Calculations on [Zn(C<sub>2</sub>H<sub>8</sub>N<sub>2</sub>)(H<sub>2</sub>O)<sub>4</sub>]²⁺(aq) (octahedral, singlet, ligand bound by 2 amine N; ligand, in any protonation state: ethylenediamine) with ωB97M-V/SMD//B3LYP-D4 with 12 explicit outer waters yield a total charge on the outer waters from IAO population analysis of 0.43 e.